Within r²SCAN, Pd_{Ni} in HfNiSi2 (Pmn2_1) (25% Pd doping) is found to have a density of states within about 0.4 eV of the Fermi level of 0.286 states/eV per atom.
Neutral V_{Pd} in Heusler LiPd2Ge (32-site supercell, all Δμ = 0 relative to the elemental phases) was studied in r²SCAN (remark: doubtful), where its formation energy equals 0.6 eV.
BiSbSeTe2 (P2/m) was studied in HSE03, where its calculated smallest direct gap equals 0.343 eV.
Within rev-vdW-DF2, HfTiSi4(0 0 1) surface (C2/m) (film thickness 21.7 Å) is found to have a density of states within about 0.2 eV of the Fermi level of 0.220 states/eV per atom.
PtNiGe2 (Pmc21) was studied in PBE, where its volume equals 15 Å³ per atom.
InGaAlAs3 (P3m1) was studied in PBE, where its calculated smallest direct gap equals 0.297 eV.
Within SevenNet-l3i5 (machine-learned potential), Zn3STe2 (I-4m2) is found to have a bulk modulus of 52 GPa.
As measured, bulk MgO (Fm-3m) has a band gap of 8.0 eV (probably optical gap). magnesium oxide(0 0 1) surface (Fm-3m) (film thickness 8.4 Å) was studied in PBEsol, where its calculated smallest direct gap equals 3.614 eV.
Pb substituting for Ti in ZrTiN2 (R-3m) (1 in 7) was studied in PET-MAD-S 1.6 (machine-learned potential), where its substitution energy equals 7.3 eV.
Within PET-OMAD-S (machine-learned potential), NbPt2(0 1 0) surface (Immm) (film thickness 4.0 Å) is found to have a surface energy of 2.8 J/m².
As measured, Cu (Fm-3m) has a mean surface energy of 1.67 J/m². Within r²SCAN, hcp copper(10-10) surface (film thickness 8.7 Å) (remark: doubtful: it includes the strain energy of another functional's geometry) is found to have a surface energy of 1.6 J/m².
Co2PtCu(1 1 0) surface (Pmmm) (film thickness 6.3 Å) was studied in PBEsol, where its density of states within about 0.2 eV of the Fermi level equals 1.163 states/eV per atom, its spin polarisation near the Fermi level equals -71.42 % and its largest spin moment on one atom equals 1.817 μB.
Within WC, W_{Mo} in HfZrMo4 (F-43m) (6.25% W doping) is found to have a density of states within about 0.4 eV of the Fermi level of 0.584 states/eV per atom.
Hg3ZnSe2Te2 (Cm) was studied in Stillinger-Weber (force field), where its volume equals 29 Å³ per atom.
A 2D slab of Ga3Te2Se (Cm) (2-layer) was studied in HSE06@PBE, where its electron affinity equals 3.5 eV.
Within r²SCAN, Ga substituting for Si (next to 3 C) in Si5C4Ge (Cm) (1 in 15) is found to have a density of states within about 0.4 eV of the Fermi level of 0.047 states/eV per atom.